HSE predicts that monoclinic ZnZrNb2O8 (space group P2) has a calculated energy band gap of 4.8 eV.